DFT results

With r2SCAN+rVV10, we obtain for Bi₈GdGe₇SbTe₁₉ (Cm, monoclinic) (remark: the magnetic order is undecided) a magnetization M of 0.19 μB/atom. With DFT-r2SCAN, we obtain for Au₃CaCuGaSi₃Y₃ (P6₃/mmc, hexagonal) a magnetization M of 0.00 μB/atom. With r2SCAN+U, we obtain for the (21-31) surface of Sc3MoO6 (R-3) an E_ads(H) on an anion of -0.76 eV. With DFT-HSE06, we obtain for Lu2MgS4 (Fd-3m) a computed energy gap of 2.88 eV.